Q: What does DFT-PBE give for Si substituting for Bi (site 2 of 2) in Bi2VAsO8 [C2] (1 in 4) (remark: doubtful)?
A: The substitution energy is -0.56 eV.

Q: What does DFT-PBE give for a neutral Te vacancy in a sheet of GaTe (36-atom cell) (remark: doubtful)?
A: The electron affinity is 4.50 eV.

Task: estimate the AM05 result for the beta-Si3N4 (0001) surface (7.3 Å slab).
Answer: electron affinity 3.86 eV
In the lab, Si3N4 (amorphous) shows an electron affinity of 2 eV.

Task: estimate the WC result for orthorhombic CsRb3Na2O6 [Pmm2].
Answer: mean electron mass 1.66 m_e

Task: estimate the DFT-PBE result for cubic Co [Fm-3m].
Answer: net moment 1.64 μB/atom
As measured, it has a saturation moment per atom of 1.7 μB (fcc, bulk phase value).

Q: What does PBE+D3(BJ) give for a sheet of CaCdI4 [P2/m] (4 layers)?
A: The cleavage energy is 0.22 J/m2.

Q: What does DFT-PBE give for monoclinic Sn2Ge2SeTe3 [Cm] (remark: doubtful: the gap is so narrow that the bands may be inverted)?
A: The mean electron mass is 0.20 m_e.

Task: estimate the DFT (LDA) result for a neutral Sn-on-Na antisite in NaSnP [P63mc] (24-atom cell, from the pure elements).
Answer: defect formation energy 1.51 eV

Q: What does DFT-PBE give for trigonal Mg2ZnSi3N6 [P31m] (remark: doubtful)?
A: The hole mass (harmonic mean over directions) is 0.867 m_e.

Q: What does PET-OMat-S (machine-learned potential) give for monoclinic SnPb3Se2Te2 [C2/m]?
A: The volume is 32.0 Å³/atom.

Q: What does DFT-PBEsol give for a (110)-oriented slab of LiAlF4 (approximately 9 Å thick, with Cl on the outermost F sites)?
A: The mean distance to the nearest neighbour is 1.772 Å, the height between the outermost atoms is 9.584 Å and the distance from a replaced site to the nearest atom of the rest of the film is 2.107 Å.

Task: estimate the DFT (LDA) result for monoclinic Hg2In3GaSe8 [C2] (remark: doubtful: it includes the strain energy of another functional's geometry).
Answer: energy of mixing from HgIn2Se4 and HgGa2Se4 in the I-4 structure 3.428 meV/atom

Task: estimate the DFT (r2SCAN) result for the M-YNbO4 (010) surface (5.5 Å slab).
Answer: surface energy 1.29 J/m2

Task: estimate the RPBE result for the wurtzite BP (10-10) surface [P63mc] (8.3 Å slab).
Answer: ionization energy 5.08 eV

Task: estimate the DFT-PBEsol result for a neutral antimony vacancy defect (site 2 of 2) in trigonal In3AsSb2 [P3m1] (periodic cell with 24 atoms) (remark: doubtful).
Answer: density of states within about 0.4 eV of the Fermi level 0.180 states/eV per atom

Q: What does DFT (LDA) give for a neutral tin vacancy defect in orthorhombic Sn2GeSiO8 [Cmmm] (periodic cell with 24 atoms) (remark: doubtful: the moment doesn't fit the electron count, so bands are partly filled on this k-mesh)?
A: The calculated widest gap near the Fermi level is 1.244 eV and the calculated gap between filled and empty levels is 0.000 eV.

Task: estimate the PBE+D3(BJ) result for an isolated sheet of monoclinic HfSn3S4Se4 [Pm] (1 monolayer) (remark: doubtful).
Answer: ionization energy 5.97 eV

Task: estimate the RPBE result for the tetragonal CoNiAl2 (110) surface [P4/mmm] (6.0 Å slab) (remark: doubtful: it includes the strain energy of another functional's geometry).
Answer: surface energy 1.62 J/m2

Q: What does HSE06@PBE give for orthorhombic Sr2Si [Pnma]?
A: The calculated band gap is 0.81 eV.

Q: What does PET-OMat-S (machine-learned potential) give for the (10-10) surface of ZrTiN2 [R-3m] (5.3 Å film)?
A: The surface energy is 2.43 J/m2.

Q: What does DFT-PBEsol give for the monoclinic InAlP2 (010) surface [Cm] (10.0 Å slab)?
A: The electron affinity is 3.94 eV.

Q: What does DFT (r2SCAN) give for cubic Y3LuNi4Sb4 [P-43m]?
A: The hole mass (harmonic mean over directions) is 0.222 m_e, the highest zone-centre vibration of the computed cell is 209.0 cm⁻¹ and the energy of mixing from LuNiSb and YNiSb in the F-43m structure is 2.34 meV/atom.

Q: What does DFT (r2SCAN) give for the (100) surface of TiVO4 [I-4m2] (7.5 Å film) (remark: doubtful: it includes the strain energy of another functional's geometry)?
A: The surface energy is 0.55 J/m2.

Task: estimate the DFT-PBE result for the orthorhombic Pb2TiSnO6 (010) surface [Amm2] (16.0 Å slab).
Answer: calculated band gap 2.06 eV

Q: What does PBE+D3(BJ) give for Bi substituting for Te in TaMoSe3Te [P3m1] (1 in 4)?
A: The lattice constant a is 3.349 Å, the lattice constant c is 13.21 Å, the mean distance from the doped site to its 3 nearest neighbours is 3.041 Å and the change in volume per atom is -0.717 %.

Q: What does DFT-PBEsol give for phosphorus on the germanium site (site 2 of 5) in trigonal Sn3Ge5 [P3m1] (x_P = 20%)?
A: The calculated gap between filled and empty levels is 0.000 eV.

Q: What does DFT-PBE give for orthorhombic Ti2CN [Pmmn]?
A: The density of states within about 0.4 eV of the Fermi level is 0.295 states/eV per atom.

Task: estimate the DFT (LDA) result for nitrogen on the sulfur site in trigonal Mg2Zn2SSe3 [P3m1] (site fraction 1/4) (remark: doubtful: it includes the strain energy of another functional's geometry).
Answer: substitution energy 2.57 eV

Task: estimate the DFT-PBEsol result for a sheet of GaSe.
Answer: lattice constant a 3.744 Å, lattice constant b 6.478 Å, mean distance to the nearest neighbour 2.445 Å, height between the outermost atoms 4.782 Å and mean distance from Se to its 3 nearest neighbours 2.460 Å

Q: What does rSCAN give for phosphorus on the sulfur site (8-fold site) in tetragonal KCu4S3 [P4/mmm] (site fraction 1/12) (remark: doubtful: it includes the strain energy of another functional's geometry)?
A: The substitution energy is 0.04 eV.

Task: estimate the hybrid DFT (HSE06) result for rhombohedral AlIn3AsSb3 [R3m].
Answer: calculated band gap 0.66 eV

Task: estimate the CHGNet 0.3.0 (machine-learned potential) result for the (001) surface of Nb [Im-3m] (4.9 Å film).
Answer: surface energy 1.98 J/m2
In the lab, Nb (Im-3m) shows a mean surface energy of 2.1 J/m² (high temperature, near melting point).